HF2⁻-mediated Si–N bond breaking in the SiF3-N(SiH3)2 cluster model of silicon nitride in water, with 6 extra explicit water molecules and 1 M etchant, via an associative route | ωB97M-V/SMD//B3LYP-D4 (remark: this method missed its lab check; no saddle was found, so a constrained structure stands in for it) | electronic energy of the first transition state relative to the separated reactants (Si-F forms) -13.3 kJ/mol
aqueous reaction of the HF2⁻ ion with GeF3-NH2 (a model cluster for the oxidised surface of germanium nitride) that breaks the Ge–N bond, with 3 extra explicit water molecules and 1 M etchant, via an associative route | ωB97M-V/SMD//B3LYP-D4 (remark: this method missed its lab check; no saddle was found, so a constrained structure stands in for it) | electronic energy of the first transition state relative to the separated reactants (Ge-O forms) -28.8 kJ/mol